Calculated properties

compound & space group & case & functional & result & measured \\
\hline
cubic perovskite strontium metasilicate & - & Si-site In & r2SCAN, against HSE06's band edges & defect's acceptor level, above the valence-band top 0.65 eV; defect's deepest level, from the nearer band edge 0.65 eV & - \\
HfZr$_{27}$Ti$_{26}$C$_{54}$ & P-1, #2 & - & r2SCAN & magnetic moment 0.0 μB per atom & - \\
Cu2Ga2TeSe3 & C2 & (11-1) surface & r2SCAN & surface energy 0.4 J/m² & - \\
Ru$_5$Si$_3$ & Pbam, #55 & - & PBEsol & magnetic moment 0.0 μB per atom & - \\
Li2CdTiO4 & I-42m & - & G0W0@r2SCAN (with r2SCAN's spin-orbit coupling added) & calculated least direct gap by G0W0 with spin-orbit coupling 5.84 eV; calculated excess of the least direct gap over the band gap by G0W0 with spin-orbit coupling 0.76 eV & - \\
Co$_8$Zn$_4$Ga$_3$Ge & C2/m, #12 & - & r2SCAN & formation energy -0.1 eV per atom & - \\
La$_3$Co$_2$Sn$_7$ & Cmmm, #65 & - & PBEsol & formation energy -0.6 eV per atom & - \\
Pd$_8$CuAu$_2$ & C2/m, #12 & (112)-oriented surface, slab: large & RPBE & adsorption energy of H by RPBE -0.50 eV; adsorption energy of S by RPBE -1.387 eV; adsorption energy of H less that of S by RPBE 0.89 eV & - \\
MgBeTe$_2$ & I-42d, #122 & (102)-oriented surface & r2SCAN & surface energy 0.4 J/m² & - \\
CsSnSe3 & P-1 & - & r2SCAN+rVV10 & density 4.80 g/cm³; energy above competing phases -15 meV/atom; cohesive energy 3.29 eV/atom & density = 4.762 g/cm³ (triclinic, single crystal, X-ray density) \\
Pd$_{12}$Cu$_6$Ga & R-3, #148 & (32-51)-oriented surface & r2SCAN & work function 5.0 eV & - \\
CaPtZn & Pnma, #62 & (210)-oriented surface & r2SCAN & surface energy 0.9 J/m² & - \\